Simulation summary

Hf₃Mo₃C₂N₄ [P3̄m1, no. 164] by r²SCAN+D3(BJ)-ATM -> formation energy per atom -0.6 eV/atom
Sn2SbS2Cl3 [Cmc21] by PBE (remark: doubtful: it includes the strain energy of another functional's geometry) -> formation energy per atom -0.7 eV/atom
rock-salt tin arsenide by PET-OMat-S (machine-learned potential) -> formation energy per atom -0.1 eV/atom
RuPt₂NiSi₂ [R3̄m, no. 166] by PET-OMat-S (machine-learned potential) -> formation energy per atom -0.1 eV/atom
ordered Sc₀.₅In₀.₅N [Amm2, no. 38] by PET-OMat-S (machine-learned potential) -> formation energy per atom -0.8 eV/atom
TaCrMoC₃ [P3m1, no. 156] by PBEsol -> formation energy per atom -0.2 eV/atom
NbTiCN [R3m, no. 160] by PET-OMat-S (machine-learned potential) -> formation energy per atom -1.1 eV/atom
ordered Mg₃As₁.₅P₀.₅ [R3̄m, no. 166] by PET-MAD-S 1.6 (machine-learned potential) -> formation energy per atom -0.6 eV/atom
LiCdBi [F4̄3m, no. 216] by PBEsol -> formation energy per atom -0.3 eV/atom
Ag₅CuSn₆ [P3̄m1, no. 164] by PBEsol -> formation energy per atom 0.0 eV/atom
fluorite titanium dioxide [Fm3̄m, no. 225] by PBE -> formation energy per atom -2.7 eV/atom [expt.: TiO2 (phase not stated): formation enthalpy = -944.7 kJ/mol (298 K)]
Rb₂CdSeSO₆ [R3̄m, no. 166] by LAK (remark: doubtful: it includes the strain energy of another functional's geometry) -> formation energy per atom -1.7 eV/atom
SnHf₃C₂Ge₂ [Pmm2, no. 25] by PBEsol -> formation energy per atom 0.2 eV/atom
ordered Cs₀.₇₅Rb₁.₂₅O [Cm, no. 8], ordered, space group Cm, 58% unlike pairs by RPBE (remark: doubtful: it includes the strain energy of another functional's geometry) -> formation energy per atom -0.8 eV/atom
CsLaBi [I4/mmm, no. 139] by MACE-MPA-0 (machine-learned potential) -> formation energy per atom -0.6 eV/atom
WAs [I41md] by PET-MAD-S 1.6 (machine-learned potential) -> formation energy per atom 0.2 eV/atom
MgCuO₂ [Cmme, no. 67] by MACE-MPA-0 (machine-learned potential) -> formation energy per atom -1.7 eV/atom
RbMoIn₂F₆ [Fm3̄m, no. 225] by r2SCAN -> formation energy per atom -2.3 eV/atom
VSn₄S₉Se [P3m1, no. 156] by r2SCAN (remark: doubtful: it includes the strain energy of another functional's geometry) -> formation energy per atom -0.6 eV/atom
CuGeSe₂ [P4mm, no. 99] by r²SCAN+rVV10 (remark: doubtful: it includes the strain energy of another functional's geometry) -> formation energy per atom 0.0 eV/atom [expt.: CuGeSe2 (phase not stated): formation enthalpy = -129 kJ/mol (298 K, EMF)]
ordered W₀.₇₅Mo₀.₂₅Se₁.₇₅Te₀.₂₅ [Cm, no. 8] by optB88-vdW (remark: doubtful: it includes the strain energy of another functional's geometry) -> formation energy per atom -0.5 eV/atom
Li₂HOCl [Pnma, no. 62] by SevenNet-l3i5 (machine-learned potential) -> formation energy per atom -1.7 eV/atom
MgV₂Nb₂O₉ [Cmc2₁, no. 36] by PBE+U -> formation energy per atom -2.8 eV/atom
BaAlPb [P-6m2] by PET-MAD-S 1.6 (machine-learned potential) -> formation energy per atom -0.5 eV/atom